Relaxed structures from a DFT study of Ta substituting for Ru at the coincidence interface of RuAl(110) with Ti-terminated TiN(111)

They can include metastable forms and reference structures, such as a clean host or a free molecule. Learned potentials proposed many of the starting structures, and made any amorphous part.

A periodic cell (Al78N63Ru77TaTi84), relaxed in r2SCAN with the first 68 atoms held:
303
Lattice="-2.9827 8.4365 0 -17.8964 -4.2182 0 0.049 0.2962 22.4024" pbc="T T T"
N -12.57 -0.913 18.349
N -15.535 -0.338 18.343
N -14.607 4.693 18.337
N -14.542 -3.151 18.364
N -17.485 -2.55 18.403
N -9.612 -1.518 18.416
N -18.515 0.248 18.357
N -7.617 0.705 18.439
N -10.617 1.309 18.4
N -13.598 1.882 18.378
N -16.556 2.457 18.387
N -19.497 3.048 18.406
N -8.658 3.514 18.415
N -11.647 4.104 18.364
N -3.623 5.074 18.389
N -6.622 5.694 18.447
N -4.571 7.875 18.431
N -4.587 0.071 18.464
N -2.596 2.283 18.455
N -5.631 2.909 18.454
N -9.627 6.313 18.472
Ti -12.896 -2.577 19.523
Ti -15.791 -1.997 19.533
Ti -11.995 2.434 19.497
Ti -0.883 2.808 19.515
Ti -14.958 3.036 19.514
Ti -12.997 5.222 19.54
Ti -4.922 6.165 19.546
Ti -7.98 -0.923 19.558
Ti -10.929 -0.317 19.562
Ti -13.887 0.222 19.587
Ti -2.849 0.608 19.623
Ti -16.855 0.752 19.596
Ti -5.904 1.201 19.615
Ti -8.972 1.828 19.593
Ti -3.946 3.429 19.582
Ti -17.883 3.623 19.553
Ti -7.011 4.033 19.61
Ti -10.038 4.619 19.611
Ti -1.94 5.539 19.564
Ti -7.95 6.827 19.589
Ti -2.895 8.449 19.572
Ru -15.34 4.634 21.64
Ru -18.453 4.808 21.649
Ru -12.335 0.42 21.672
Ru -9.36 0.365 21.673
Ru -15.378 0.53 21.69
Ru -18.414 0.641 21.697
Ru -0.652 0.641 21.748
Ru -12.19 4.625 21.726
Ru -3.452 4.836 21.716
Ru -6.486 0.363 21.788
Ru -9.165 4.659 21.817
Ru -6.302 4.822 21.774
Al -10.859 -1.746 21.929
Al -13.932 -1.593 21.899
Al -17.003 -1.483 21.92
Ru -3.638 0.549 21.852
Al -13.752 2.548 21.922
Al -10.732 2.527 21.921
Al -16.845 2.63 21.941
Al -7.798 2.546 21.99
Al -4.996 2.647 22.024
Al -2.088 2.718 21.974
Al -19.919 2.755 21.967
Al -10.791 6.669 22.092
Al -4.99 6.977 22.1
Al -7.888 6.814 22.215
Al -16.93 -3.953 1.496
Ru -15.441 -1.875 1.531
Ru -12.424 -1.936 1.526
Al -16.937 0.245 1.506
Al -13.906 0.189 1.487
Al -10.91 0.156 1.504
Ru -15.399 2.308 1.54
Al -16.916 4.434 1.484
Al -13.892 4.378 1.5
Ru -9.435 -1.968 1.599
Ru -18.44 -1.843 1.584
Al -7.985 0.175 1.565
Al -2.056 0.267 1.614
Ru -12.384 2.272 1.555
Ru -9.419 2.282 1.595
Ru -6.467 2.315 1.643
Ru -18.422 2.359 1.556
Ru -3.511 2.357 1.633
Al -10.886 4.367 1.598
Al -4.969 4.452 1.634
Al -2.032 4.48 1.551
Ru -3.506 6.594 1.634
Al -5.009 0.222 1.667
Al -7.899 4.409 1.671
Ru -9.445 6.493 1.733
Ru -6.461 6.564 1.738
Al -13.922 -1.903 3.644
Ru -18.415 0.215 3.645
Ru -15.415 0.212 3.6
Ru -12.419 0.196 3.61
Ru -0.456 0.228 3.618
Ru -18.394 4.437 3.626
Ru -15.415 4.417 3.616
Al -16.905 -1.883 3.676
Al -10.939 -1.916 3.683
Ru -9.453 0.195 3.665
Ru -6.529 0.203 3.674
Al -19.88 2.316 3.722
Al -16.919 2.317 3.659
Al -13.917 2.306 3.652
Al -10.923 2.311 3.705
Al -2.008 2.326 3.744
Ru -12.438 4.401 3.661
Ru -9.443 4.422 3.731
Ru -3.489 4.432 3.728
Ru -3.496 0.228 3.752
Al -7.966 2.329 3.761
Al -4.981 2.325 3.789
Ru -6.453 4.443 3.774
Al -10.971 6.515 3.775
Al -7.952 6.542 3.84
Al -4.965 6.547 3.808
Al -1.803 0.203 5.633
Al -16.909 0.201 5.698
Al -13.926 0.207 5.672
Al -10.93 0.225 5.731
Al -5.16 0.224 5.688
Al -16.908 4.419 5.736
Ru -18.373 -1.909 5.815
Ru -15.403 -1.915 5.758
Ru -12.426 -1.894 5.764
Ru -9.466 -1.883 5.836
Al -7.977 0.229 5.817
Ru -18.392 2.299 5.805
Ru -15.422 2.317 5.754
Ru -12.451 2.332 5.771
Ru -9.463 2.344 5.846
Al -19.867 4.411 5.765
Al -13.934 4.436 5.75
Al -10.969 4.438 5.801
Al -1.986 4.392 5.805
Ru -6.489 2.348 5.891
Al -4.963 4.417 5.876
Al -7.978 4.459 5.861
Ru -9.482 6.545 5.889
Ru -3.459 6.504 5.865
Ru -3.474 2.132 6.049
Ru -6.465 6.717 6.066
Al -13.889 -1.912 7.834
Ru -15.414 0.184 7.77
Ru -12.444 0.244 7.775
Ta -3.429 0.188 7.791
Al -13.981 2.342 7.847
Al -16.85 -1.952 7.889
Al -10.941 -1.864 7.91
Ru -18.332 0.201 7.888
Ru -0.582 0.156 7.928
Ru -9.459 0.268 7.911
Al -16.898 2.323 7.886
Al -11.017 2.358 7.907
Ru -18.396 4.394 7.886
Ru -15.423 4.441 7.869
Ru -12.476 4.463 7.911
Ru -6.389 0.241 7.986
Al -19.857 2.269 7.969
Al -7.994 2.365 8.007
Al -1.8 2.391 8.015
Ru -3.431 4.341 7.972
Ru -9.535 4.433 7.968
Ru -6.515 4.482 7.98
Al -4.827 6.373 8.046
Al -10.982 6.584 8.001
Al -5.098 2.428 8.065
Al -8.116 6.455 8.057
Al -13.943 0.224 9.699
Al -16.814 0.075 9.828
Al -11.043 0.362 9.815
Al -19.759 4.323 9.943
Al -16.839 4.397 9.892
Al -14.032 4.495 9.924
Al -7.982 0.346 9.973
Al -1.889 4.292 9.974
Al -5.021 4.423 9.989
Al -11.122 4.5 10.004
Al -8.098 4.484 10.009
Ru -15.207 -1.947 10.065
Ru -12.364 -1.762 10.126
Al -1.757 0.076 10.121
Al -4.991 0.211 10.103
Ru -15.525 2.228 10.144
Ru -12.671 2.374 10.096
Ru -18.178 -2.017 10.173
Ru -9.49 -1.756 10.242
Ru -18.378 2.222 10.199
Ru -3.388 2.212 10.213
Ru -9.653 2.399 10.186
Ru -3.409 6.369 10.227
Ru -6.463 6.576 10.17
Ru -6.518 2.419 10.288
Ru -9.513 6.601 10.254
Ti -12.952 -2.581 12.302
Ti -16.003 -1.989 12.297
Ti -13.891 0.231 12.325
Ti -11.8 2.438 12.305
Ti -14.827 3.023 12.307
Ti -3.951 3.432 12.348
Ti -17.892 3.627 12.335
Ti -12.869 5.229 12.323
Ti -4.983 6.31 12.323
Ti -7.954 6.837 12.339
Ti -7.931 -1.062 12.359
Ti -10.877 -0.454 12.356
Ti -3.071 0.613 12.395
Ti -16.92 0.89 12.372
Ti -5.963 1.205 12.427
Ti -8.84 1.837 12.375
Ti -1.04 2.824 12.359
Ti -6.883 4.021 12.422
Ti -9.845 4.624 12.421
Ti -1.997 5.729 12.363
Ti -3.049 8.468 12.423
N -12.212 0.743 13.443
N -11.239 -2.084 13.477
N -14.268 -1.45 13.454
N -17.266 -0.819 13.491
N -9.244 0.139 13.499
N -1.371 1.168 13.522
N -15.217 1.362 13.469
N -18.213 1.982 13.53
N -13.18 3.542 13.499
N -2.339 4.005 13.512
N -16.208 4.148 13.462
N -5.277 4.597 13.528
N -19.235 4.775 13.468
N -8.241 5.176 13.544
N -11.222 5.748 13.517
N -6.286 -0.468 13.572
N -4.314 1.775 13.556
N -7.235 2.368 13.59
N -10.191 2.953 13.552
N -3.325 6.806 13.561
N -6.303 7.393 13.575
Ti -14.588 -3.134 14.646
Ti -17.562 -2.52 14.695
Ti -9.578 -1.544 14.703
Ti -12.574 -0.929 14.675
Ti -15.573 -0.32 14.67
Ti -18.569 0.3 14.707
Ti -10.57 1.276 14.691
Ti -13.542 1.863 14.657
Ti -2.647 2.3 14.722
Ti -16.533 2.492 14.679
Ti -19.524 3.114 14.713
Ti -11.567 4.094 14.726
Ti -14.567 4.701 14.674
Ti -3.641 5.13 14.713
Ti -6.616 5.711 14.73
Ti -9.577 6.296 14.734
Ti -4.641 0.084 14.779
Ti -7.618 0.677 14.751
Ti -5.603 2.898 14.765
Ti -8.573 3.5 14.771
Ti -4.634 7.932 14.755
N -12.905 -2.605 15.909
N -15.882 -2.003 15.925
N -10.922 -0.39 15.935
N -13.903 0.207 15.91
N -16.88 0.807 15.929
N -11.913 2.414 15.934
N -14.894 3.014 15.916
N -17.873 3.625 15.934
N -12.91 5.236 15.937
N -7.935 -0.99 15.982
N -2.972 0.624 15.996
N -5.95 1.226 16.011
N -8.93 1.821 15.981
N -0.978 2.823 15.957
N -3.962 3.431 15.985
N -6.944 4.044 16.003
N -9.928 4.642 15.983
N -1.971 5.637 15.961
N -4.957 6.248 15.989
N -7.935 6.849 16.008
N -2.964 8.451 15.964
Ti -14.213 -1.465 17.145
Ti -13.266 3.558 17.149
Ti -11.24 -2.057 17.172
Ti -17.205 -0.875 17.171
Ti -6.282 -0.45 17.243
Ti -9.282 0.164 17.216
Ti -12.261 0.759 17.183
Ti -1.291 1.14 17.23
Ti -15.221 1.345 17.19
Ti -18.196 1.922 17.2
Ti -7.271 2.356 17.243
Ti -10.273 2.962 17.192
Ti -2.313 3.942 17.21
Ti -16.231 4.163 17.156
Ti -5.304 4.566 17.239
Ti -19.193 4.758 17.196
Ti -11.269 5.781 17.225
Ti -3.269 6.755 17.215
Ti -6.265 7.377 17.25
Ti -4.268 1.754 17.274
Ti -8.297 5.194 17.26

A periodic cell (Al78N63Ru77TaTi84), relaxed in r2SCAN with the first 68 atoms held:
303
Lattice="-2.9827 8.4365 0 -17.8964 -4.2182 0 0.049 0.2962 22.4024" pbc="T T T"
N -12.57 -0.913 18.349
N -15.535 -0.338 18.343
N -14.607 4.693 18.337
N -14.542 -3.151 18.364
N -17.485 -2.55 18.403
N -9.612 -1.518 18.416
N -18.515 0.248 18.357
N -7.617 0.705 18.439
N -10.617 1.309 18.4
N -13.598 1.882 18.378
N -16.556 2.457 18.387
N -19.497 3.048 18.406
N -8.658 3.514 18.415
N -11.647 4.104 18.364
N -3.623 5.074 18.389
N -6.622 5.694 18.447
N -4.571 7.875 18.431
N -4.587 0.071 18.464
N -2.596 2.283 18.455
N -5.631 2.909 18.454
N -9.627 6.313 18.472
Ti -12.896 -2.577 19.523
Ti -15.791 -1.997 19.533
Ti -11.995 2.434 19.497
Ti -0.883 2.808 19.515
Ti -14.958 3.036 19.514
Ti -12.997 5.222 19.54
Ti -4.922 6.165 19.546
Ti -7.98 -0.923 19.558
Ti -10.929 -0.317 19.562
Ti -13.887 0.222 19.587
Ti -2.849 0.608 19.623
Ti -16.855 0.752 19.596
Ti -5.904 1.201 19.615
Ti -8.972 1.828 19.593
Ti -3.946 3.429 19.582
Ti -17.883 3.623 19.553
Ti -7.011 4.033 19.61
Ti -10.038 4.619 19.611
Ti -1.94 5.539 19.564
Ti -7.95 6.827 19.589
Ti -2.895 8.449 19.572
Ru -15.34 4.634 21.64
Ru -18.453 4.808 21.649
Ru -12.335 0.42 21.672
Ru -9.36 0.365 21.673
Ru -15.378 0.53 21.69
Ru -18.414 0.641 21.697
Ru -0.652 0.641 21.748
Ru -12.19 4.625 21.726
Ru -3.452 4.836 21.716
Ru -6.486 0.363 21.788
Ru -9.165 4.659 21.817
Ru -6.302 4.822 21.774
Al -10.859 -1.746 21.929
Al -13.932 -1.593 21.899
Al -17.003 -1.483 21.92
Ru -3.638 0.549 21.852
Al -13.752 2.548 21.922
Al -10.732 2.527 21.921
Al -16.845 2.63 21.941
Al -7.798 2.546 21.99
Al -4.996 2.647 22.024
Al -2.088 2.718 21.974
Al -19.919 2.755 21.967
Al -10.791 6.669 22.092
Al -4.99 6.977 22.1
Al -7.888 6.814 22.215
Al -16.953 -3.952 1.533
Ru -15.446 -1.879 1.533
Ru -12.422 -1.935 1.525
Al -16.933 0.246 1.502
Al -13.91 0.186 1.487
Al -10.905 0.157 1.508
Ru -15.397 2.309 1.541
Al -16.913 4.437 1.484
Al -13.889 4.381 1.5
Al -2.008 4.485 1.51
Ru -9.431 -1.959 1.598
Ru -18.439 -1.843 1.583
Al -7.952 0.179 1.611
Al -2.047 0.266 1.631
Ru -12.389 2.267 1.553
Ru -9.417 2.28 1.596
Ru -6.461 2.311 1.645
Ru -18.419 2.367 1.558
Ru -3.506 2.353 1.631
Al -10.908 4.366 1.563
Al -4.973 4.452 1.614
Ru -3.503 6.6 1.636
Al -5.012 0.221 1.691
Al -7.891 4.408 1.652
Ru -9.442 6.502 1.732
Ru -6.459 6.569 1.738
Al -13.921 -1.903 3.638
Ru -18.407 0.224 3.638
Ru -15.422 0.208 3.602
Ru -12.424 0.192 3.609
Ru -18.393 4.443 3.629
Ru -15.41 4.419 3.616
Ru -3.434 4.446 3.642
Al -16.921 -1.895 3.678
Al -10.932 -1.909 3.682
Ru -9.444 0.204 3.673
Ru -0.505 0.224 3.692
Al -19.876 2.345 3.718
Al -16.912 2.324 3.66
Al -13.917 2.306 3.657
Al -10.936 2.3 3.702
Al -1.993 2.316 3.742
Ru -12.437 4.407 3.659
Ru -9.492 4.418 3.658
Ru -6.471 0.223 3.768
Ru -3.491 0.214 3.775
Al -7.954 2.32 3.765
Al -4.975 2.327 3.788
Ru -6.454 4.431 3.752
Al -10.966 6.545 3.779
Al -7.951 6.545 3.84
Al -4.964 6.545 3.811
Al -16.919 0.194 5.705
Al -13.929 0.212 5.672
Al -10.938 0.218 5.727
Al -16.9 4.419 5.734
Al -8.144 4.44 5.66
Al -4.788 4.421 5.674
Ru -18.383 -1.924 5.821
Ru -15.4 -1.912 5.752
Ru -12.431 -1.896 5.758
Ru -9.463 -1.881 5.838
Al -7.971 0.245 5.841
Al -1.972 0.181 5.844
Ru -18.387 2.301 5.803
Ru -15.427 2.315 5.76
Ru -12.448 2.336 5.777
Ru -9.473 2.331 5.842
Al -19.863 4.419 5.769
Al -13.927 4.437 5.753
Al -10.965 4.447 5.798
Al -1.974 4.408 5.782
Al -4.978 0.221 5.892
Ru -3.462 2.291 5.881
Ru -3.446 6.532 5.859
Ru -9.472 6.574 5.892
Ru -6.475 2.51 6.065
Ru -6.46 6.36 6.067
Al -13.884 -1.91 7.833
Ru -15.42 0.187 7.773
Ru -12.451 0.249 7.772
Al -13.976 2.344 7.848
Ta -6.508 4.439 7.795
Al -16.836 -1.936 7.886
Al -10.961 -1.892 7.903
Ru -18.384 0.152 7.881
Ru -9.512 0.22 7.922
Ru -0.42 0.195 7.939
Al -16.916 2.293 7.893
Al -11.004 2.377 7.911
Ru -18.363 4.396 7.88
Ru -15.417 4.429 7.87
Ru -12.446 4.466 7.918
Ru -3.424 0.148 7.991
Ru -6.506 0.295 8.002
Al -8.144 2.246 8.045
Al -19.843 2.269 7.97
Al -1.946 2.266 7.982
Ru -3.539 4.391 7.952
Ru -9.38 4.473 7.954
Al -10.97 6.586 8.001
Al -4.806 6.605 8.039
Al -4.833 2.2 8.07
Al -8.1 6.691 8.059
Al -13.944 0.231 9.699
Al -16.839 0.074 9.817
Al -11.073 0.364 9.829
Al -1.926 4.298 9.94
Al -16.834 4.395 9.894
Al -14.029 4.496 9.924
Al -1.835 0.102 10.015
Al -4.894 0.194 10.031
Al -8.009 0.357 10.012
Al -19.724 4.342 9.954
Al -11.092 4.523 9.998
Ru -15.205 -1.938 10.065
Ru -12.368 -1.766 10.126
Ru -15.528 2.223 10.143
Ru -12.672 2.386 10.098
Al -4.906 4.407 10.06
Al -8.189 4.506 10.122
Ru -18.192 -2.016 10.168
Ru -9.494 -1.763 10.245
Ru -18.378 2.206 10.203
Ru -9.673 2.401 10.194
Ru -6.492 2.451 10.214
Ru -6.455 6.448 10.164
Ru -3.406 6.428 10.228
Ru -9.512 6.659 10.244
Ru -3.362 2.229 10.28
Ti -12.953 -2.583 12.303
Ti -16.007 -1.99 12.294
Ti -13.887 0.23 12.325
Ti -11.805 2.437 12.309
Ti -1.043 2.823 12.345
Ti -14.826 3.022 12.306
Ti -17.892 3.628 12.336
Ti -12.867 5.229 12.323
Ti -4.981 6.296 12.329
Ti -7.951 6.82 12.33
Ti -7.927 -1.059 12.364
Ti -10.872 -0.456 12.361
Ti -3.06 0.619 12.398
Ti -16.916 0.89 12.368
Ti -5.964 1.196 12.371
Ti -8.843 1.833 12.386
Ti -3.943 3.426 12.4
Ti -6.873 4.026 12.418
Ti -9.856 4.62 12.446
Ti -1.994 5.735 12.359
Ti -3.058 8.465 12.406
N -12.212 0.742 13.444
N -11.238 -2.085 13.478
N -14.269 -1.45 13.453
N -17.265 -0.819 13.487
N -9.243 0.138 13.505
N -1.368 1.168 13.519
N -15.216 1.361 13.469
N -18.213 1.981 13.529
N -13.181 3.541 13.502
N -2.332 4.008 13.518
N -16.207 4.147 13.462
N -5.276 4.598 13.541
N -19.241 4.773 13.464
N -8.239 5.172 13.549
N -11.226 5.749 13.524
N -6.281 -0.466 13.562
N -4.317 1.762 13.555
N -7.229 2.362 13.571
N -10.192 2.948 13.557
N -3.322 6.806 13.562
N -6.304 7.39 13.566
Ti -14.587 -3.135 14.645
Ti -17.564 -2.522 14.69
Ti -9.574 -1.546 14.705
Ti -12.574 -0.931 14.675
Ti -15.572 -0.322 14.67
Ti -18.567 0.3 14.705
Ti -7.611 0.679 14.746
Ti -10.572 1.276 14.696
Ti -13.543 1.862 14.658
Ti -2.64 2.296 14.73
Ti -16.534 2.491 14.678
Ti -19.525 3.115 14.709
Ti -11.567 4.093 14.73
Ti -14.568 4.7 14.674
Ti -3.639 5.134 14.726
Ti -6.614 5.711 14.729
Ti -9.576 6.297 14.737
Ti -4.642 0.084 14.771
Ti -5.608 2.889 14.761
Ti -8.571 3.499 14.771
Ti -4.631 7.929 14.75
N -12.906 -2.606 15.909
N -15.883 -2.004 15.923
N -10.922 -0.391 15.937
N -13.902 0.206 15.91
N -16.879 0.807 15.929
N -11.914 2.413 15.937
N -14.895 3.013 15.916
N -17.873 3.625 15.933
N -12.911 5.236 15.939
N -7.933 -0.989 15.982
N -2.972 0.622 15.996
N -5.949 1.224 16.008
N -8.927 1.82 15.98
N -0.975 2.822 15.958
N -3.963 3.429 15.987
N -6.942 4.041 16.002
N -9.926 4.642 15.984
N -1.969 5.637 15.961
N -4.958 6.249 15.991
N -7.935 6.848 16.007
N -2.964 8.451 15.962
Ti -14.213 -1.465 17.145
Ti -13.266 3.557 17.15
Ti -11.241 -2.057 17.173
Ti -17.205 -0.876 17.169
Ti -6.282 -0.45 17.242
Ti -9.281 0.164 17.215
Ti -12.261 0.759 17.184
Ti -1.291 1.139 17.229
Ti -15.222 1.345 17.19
Ti -18.197 1.922 17.199
Ti -7.271 2.355 17.243
Ti -10.272 2.962 17.192
Ti -2.312 3.941 17.211
Ti -16.231 4.162 17.156
Ti -5.303 4.564 17.24
Ti -19.193 4.759 17.194
Ti -11.269 5.781 17.226
Ti -3.269 6.755 17.215
Ti -6.265 7.377 17.249
Ti -4.268 1.754 17.272
Ti -8.296 5.194 17.261

A periodic cell (Al78N63Ru77TaTi84), relaxed in r2SCAN with the first 68 atoms held:
303
Lattice="-2.9827 8.4365 0 -17.8964 -4.2182 0 0.049 0.2962 22.4024" pbc="T T T"
N -12.57 -0.913 18.349
N -15.535 -0.338 18.343
N -14.607 4.693 18.337
N -14.542 -3.151 18.364
N -17.485 -2.55 18.403
N -9.612 -1.518 18.416
N -18.515 0.248 18.357
N -7.617 0.705 18.439
N -10.617 1.309 18.4
N -13.598 1.882 18.378
N -16.556 2.457 18.387
N -19.497 3.048 18.406
N -8.658 3.514 18.415
N -11.647 4.104 18.364
N -3.623 5.074 18.389
N -6.622 5.694 18.447
N -4.571 7.875 18.431
N -4.587 0.071 18.464
N -2.596 2.283 18.455
N -5.631 2.909 18.454
N -9.627 6.313 18.472
Ti -12.896 -2.577 19.523
Ti -15.791 -1.997 19.533
Ti -11.995 2.434 19.497
Ti -0.883 2.808 19.515
Ti -14.958 3.036 19.514
Ti -12.997 5.222 19.54
Ti -4.922 6.165 19.546
Ti -7.98 -0.923 19.558
Ti -10.929 -0.317 19.562
Ti -13.887 0.222 19.587
Ti -2.849 0.608 19.623
Ti -16.855 0.752 19.596
Ti -5.904 1.201 19.615
Ti -8.972 1.828 19.593
Ti -3.946 3.429 19.582
Ti -17.883 3.623 19.553
Ti -7.011 4.033 19.61
Ti -10.038 4.619 19.611
Ti -1.94 5.539 19.564
Ti -7.95 6.827 19.589
Ti -2.895 8.449 19.572
Ru -15.34 4.634 21.64
Ru -18.453 4.808 21.649
Ru -12.335 0.42 21.672
Ru -9.36 0.365 21.673
Ru -15.378 0.53 21.69
Ru -18.414 0.641 21.697
Ru -0.652 0.641 21.748
Ru -12.19 4.625 21.726
Ru -3.452 4.836 21.716
Ru -6.486 0.363 21.788
Ru -9.165 4.659 21.817
Ru -6.302 4.822 21.774
Al -10.859 -1.746 21.929
Al -13.932 -1.593 21.899
Al -17.003 -1.483 21.92
Ru -3.638 0.549 21.852
Al -13.752 2.548 21.922
Al -10.732 2.527 21.921
Al -16.845 2.63 21.941
Al -7.798 2.546 21.99
Al -4.996 2.647 22.024
Al -2.088 2.718 21.974
Al -19.919 2.755 21.967
Al -10.791 6.669 22.092
Al -4.99 6.977 22.1
Al -7.888 6.814 22.215
Al -16.95 -3.949 1.53
Ru -15.446 -1.878 1.533
Ru -12.427 -1.931 1.522
Al -16.937 0.245 1.503
Al -13.907 0.189 1.491
Al -10.906 0.161 1.518
Ru -15.403 2.304 1.539
Al -16.918 4.437 1.484
Al -13.914 4.383 1.465
Al -2.027 4.485 1.54
Ru -9.432 -1.956 1.597
Ru -18.442 -1.84 1.587
Al -7.954 0.177 1.614
Al -2.043 0.269 1.624
Ru -12.387 2.274 1.552
Ru -9.413 2.278 1.6
Ru -6.458 2.31 1.644
Ru -18.424 2.363 1.561
Ru -3.504 2.353 1.629
Al -10.872 4.368 1.587
Al -4.939 4.454 1.586
Ru -3.501 6.606 1.636
Al -5.019 0.217 1.685
Al -7.906 4.404 1.651
Ru -9.439 6.498 1.732
Ru -6.455 6.568 1.738
Al -13.919 -1.898 3.645
Ru -18.418 0.225 3.643
Ru -15.428 0.205 3.602
Ru -12.422 0.204 3.614
Ru -18.399 4.441 3.631
Ru -15.421 4.421 3.612
Ru -12.482 4.411 3.585
Al -16.917 -1.889 3.675
Al -10.947 -1.892 3.685
Ru -9.439 0.209 3.694
Ru -3.488 0.22 3.75
Ru -0.499 0.237 3.691
Al -19.888 2.339 3.724
Al -16.917 2.322 3.661
Al -13.931 2.3 3.655
Al -10.924 2.312 3.706
Al -2.009 2.328 3.742
Ru -9.434 4.415 3.728
Ru -6.401 4.437 3.681
Ru -3.475 4.448 3.704
Ru -6.477 0.198 3.768
Al -7.951 2.317 3.772
Al -4.964 2.314 3.778
Al -10.953 6.532 3.776
Al -7.958 6.54 3.837
Al -4.947 6.563 3.806
Al -11.131 4.436 5.593
Al -16.919 0.199 5.704
Al -13.936 0.205 5.673
Al -10.937 0.24 5.743
Al -16.899 4.422 5.737
Al -13.937 4.438 5.739
Al -7.787 4.433 5.679
Ru -18.382 -1.918 5.815
Ru -15.412 -1.916 5.756
Ru -12.429 -1.895 5.769
Ru -9.46 -1.867 5.84
Al -1.971 0.207 5.83
Ru -18.395 2.301 5.805
Ru -15.433 2.316 5.76
Ru -12.462 2.324 5.769
Al -19.87 4.414 5.775
Al -4.959 4.424 5.847
Al -1.989 4.411 5.795
Al -7.964 0.232 5.851
Al -4.966 0.201 5.872
Ru -6.45 2.315 5.887
Ru -3.472 2.311 5.882
Ru -6.445 6.55 5.899
Ru -3.458 6.523 5.869
Ru -9.461 2.516 6.007
Ru -9.459 6.386 6.048
Al -13.899 -1.942 7.836
Ru -15.429 0.171 7.775
Ru -12.48 0.195 7.794
Al -13.986 2.326 7.843
Ta -9.539 4.464 7.763
Al -16.854 -1.962 7.891
Al -10.934 -1.87 7.912
Ru -18.371 0.154 7.878
Ru -0.45 0.154 7.927
Ru -9.5 0.318 7.92
Al -11.148 2.24 7.929
Al -16.908 2.294 7.892
Ru -18.367 4.383 7.884
Ru -15.389 4.43 7.875
Ru -12.322 4.472 7.916
Al -8.096 -1.702 8.05
Ru -6.442 0.215 7.994
Ru -3.42 0.233 7.989
Al -19.853 2.262 7.973
Al -7.863 2.257 8.034
Al -4.967 2.322 8.025
Al -1.928 2.286 7.977
Ru -3.471 4.392 7.959
Ru -6.582 4.451 7.976
Al -4.947 6.508 8.007
Al -7.849 6.663 8.062
Al -13.966 0.212 9.714
Al -16.84 0.065 9.822
Al -11.052 0.379 9.852
Al -19.747 4.321 9.944
Al -1.911 4.297 9.949
Al -16.825 4.391 9.893
Al -14.013 4.505 9.923
Al -1.831 0.102 10.005
Al -4.901 0.215 10.037
Al -7.986 0.358 9.989
Al -5.011 4.418 9.968
Ru -15.212 -1.957 10.071
Ru -12.359 -1.769 10.129
Ru -15.528 2.22 10.145
Ru -12.682 2.376 10.095
Ru -9.636 2.48 10.108
Al -11.181 4.543 10.129
Al -8.041 4.512 10.081
Ru -18.194 -2.029 10.171
Ru -9.497 -1.716 10.242
Ru -18.379 2.208 10.201
Ru -3.422 6.399 10.222
Ru -6.442 6.531 10.24
Ru -9.493 6.61 10.201
Ru -3.373 2.254 10.269
Ru -6.49 2.397 10.278
Ti -12.961 -2.581 12.303
Ti -16.008 -1.987 12.297
Ti -7.932 -1.074 12.348
Ti -13.891 0.232 12.332
Ti -8.844 1.839 12.343
Ti -11.801 2.438 12.305
Ti -1.045 2.826 12.344
Ti -14.834 3.025 12.309
Ti -17.896 3.63 12.334
Ti -4.975 6.306 12.333
Ti -7.95 6.828 12.335
Ti -10.881 -0.463 12.376
Ti -3.063 0.614 12.384
Ti -16.919 0.894 12.37
Ti -5.955 1.202 12.403
Ti -3.951 3.435 12.364
Ti -6.87 4.025 12.436
Ti -9.836 4.62 12.444
Ti -12.88 5.223 12.351
Ti -2.001 5.737 12.352
Ti -3.057 8.468 12.404
N -12.213 0.743 13.449
N -16.261 -3.661 13.464
N -11.246 -2.085 13.488
N -14.271 -1.449 13.457
N -17.268 -0.816 13.488
N -9.24 0.139 13.494
N -1.37 1.17 13.515
N -15.218 1.363 13.471
N -18.216 1.983 13.528
N -10.19 2.948 13.544
N -13.181 3.538 13.502
N -2.338 4.009 13.511
N -16.212 4.148 13.464
N -5.274 4.6 13.539
N -11.22 5.744 13.521
N -6.286 -0.47 13.56
N -4.309 1.77 13.554
N -7.238 2.358 13.577
N -8.233 5.176 13.553
N -3.321 6.809 13.563
N -6.302 7.394 13.577
Ti -14.591 -3.134 14.646
Ti -17.565 -2.519 14.69
Ti -9.572 -1.546 14.704
Ti -12.576 -0.933 14.681
Ti -15.574 -0.32 14.671
Ti -18.569 0.302 14.704
Ti -7.618 0.676 14.736
Ti -10.568 1.276 14.69
Ti -13.542 1.865 14.659
Ti -2.644 2.297 14.723
Ti -16.536 2.491 14.68
Ti -19.526 3.116 14.71
Ti -11.565 4.094 14.732
Ti -14.572 4.701 14.68
Ti -3.639 5.133 14.722
Ti -6.615 5.713 14.736
Ti -9.577 6.299 14.736
Ti -4.643 0.085 14.772
Ti -5.605 2.893 14.765
Ti -8.572 3.494 14.767
Ti -4.632 7.934 14.752
N -12.909 -2.605 15.912
N -15.885 -2.003 15.924
N -10.921 -0.39 15.936
N -13.904 0.208 15.912
N -16.882 0.808 15.929
N -11.911 2.412 15.935
N -14.896 3.012 15.918
N -17.875 3.626 15.934
N -12.91 5.235 15.94
N -7.934 -0.989 15.98
N -2.972 0.624 15.995
N -5.95 1.224 16.008
N -8.929 1.819 15.977
N -0.977 2.823 15.957
N -3.963 3.431 15.986
N -6.943 4.041 16.004
N -9.925 4.642 15.984
N -1.969 5.638 15.96
N -4.956 6.251 15.992
N -7.935 6.85 16.008
N -2.965 8.452 15.962
Ti -14.214 -1.466 17.147
Ti -11.241 -2.057 17.173
Ti -17.206 -0.875 17.169
Ti -6.282 -0.45 17.242
Ti -9.281 0.164 17.214
Ti -12.261 0.76 17.184
Ti -1.29 1.141 17.229
Ti -15.222 1.345 17.191
Ti -18.197 1.922 17.2
Ti -7.271 2.356 17.241
Ti -10.273 2.962 17.192
Ti -13.266 3.557 17.151
Ti -2.312 3.941 17.209
Ti -16.231 4.162 17.157
Ti -5.303 4.564 17.241
Ti -19.194 4.759 17.195
Ti -11.269 5.781 17.226
Ti -3.27 6.755 17.215
Ti -6.264 7.378 17.249
Ti -4.268 1.754 17.272
Ti -8.296 5.193 17.261
